At the PBEsol ΔSCF on r²SCAN+rVV10 geometries level, an F atom (in C4F5; bonded to C; F-C 1.36 Å) of reacted hexafluorobutadiene (split into C4F5 (on Si) and F (on Si)) on silicon (100) surface (2×1) whose dimers each carry one hydrogen atom and one OH group, with all the groups on the same side of the row (coverage 0.85 per nm²) (remark: not checked against measurements; other products may be lower) shows a F 1s binding energy shift vs. C-bonded F in gaseous C4F6 (F–C bond length 1.35 Å) of -2.01 eV.

At the B2GP-PLYP-D3(BJ)//ωB97X-D3(BJ) level, gaseous Zn(allyl) (name: (allyl)zinc) (remark: not checked against measurements) shows a vertical IE of 6.96 eV, an adiabatic ionization energy of 6.89 eV, a VEA of 0.99 eV, an electron affinity (adiabatic) of 1.16 eV and an anion VDE of 1.24 eV.

According to scalar-relativistic MP2, the Cl–Ar pair (neutral atoms, isolated) (lowest electronic state found, head-on collision, by centre-of-mass energy) (remark: not checked against measurements; less sure, as one determinant describes the pair poorly) has a distance of closest approach at 3000 eV of 0.2865 Å.

At the ωB97M-V//r²SCAN+rVV10 level, the reaction Li* + F* + C2H6(g) → Li vacancy + Li(C2H5)(g) + HF(g) at a top Li atom (originally bonded to 5 F) on LiF surface with (100) orientation (1.18 nm² cell) (remark: r2SCAN+rVV10 missed its lab check on which materials etch) shows an overall reaction energy per removed atom of 6.84 eV.

According to harmonic transition-state theory on rev-vdW-DF2, the reaction CH3CH2OH* → CH2CH2OH* + H* on Co(0001) (remark: this method missed its lab check on barriers) has a log10(k_f/s⁻¹) at 200 °C of 4.5, a log10(k_f/s⁻¹) at 300 °C of 5.7, a log10(k_f/s⁻¹) at 400 °C of 6.6, a log₁₀(k_−1/s⁻¹), reverse step, per site with θ = 1 for each reacting adsorbate, T = 300 °C of 6.8 and a reactive sticking coefficient at 300 °C (log10) of -5.3.

At the r2SCAN level, interstitial Cu in HfO2 in Pca21 (in the lowest form on its migration path) (remark: not checked against measurements) shows a ΔV_rel (q = +2, E_F = E_V) of 11.0 Å³ and a relaxation volume at charge +2, Fermi level at the bottom of the conduction band of 14.6 Å³.

At the PBE0-D3(BJ)//ωB97X-D3(BJ) level, the gas-phase dissociative ionization e⁻ + GeMe3(OiPr) → GeMe3 + OiPr⁺ (rearranged) + 2 e⁻ (remark: not checked against measurements) shows a thermodynamic threshold energy at 0 K of 9.52 eV.

According to PBEsol ΔSCF on HSE06 geometries, an O atom (bonded to 2 Si at 1.60 to 1.62 Å with an angle of 166°; 0.9 Å into the amorphous SiO2 from the interface at the Si face (0001) of 4H-SiC) in a stack of SiO2 on the polar faces of 4H-SiC (remark: atoms' shifts narrowly missed their lab check; one small model of the interface) has an O 1s binding energy shift relative to the average inside the amorphous SiO2 of -0.61 eV, an initial-state contribution to the O 1s core-level shift relative to the mean line inside the amorphous SiO2 of -0.04 eV and a core-hole screening contribution to the O 1s shift with respect to the average line in the interior of the amorphous SiO2 of -0.57 eV.